Crystal  Space group  experiment  Method  Rigidity modulus μ of the isotropic aggregate [GPa]  Young's modulus (isotropic average) [GPa]  Aggregate Poisson's ratio  Elastic constant C11 [GPa]  Elastic constant C12 [GPa]  Elastic constant C13 [GPa]
barium  Im-3m  shear modulus 5 GPa, Young's modulus 12.8 GPa (bcc, 300 K, annealed), Poisson's ratio 0.276 (bcc (A2)), C11 12.6 GPa (single crystal), C12 8 GPa (single crystal)  HSEsol  5.94  14.6  0.226  12.1  7.2  7.2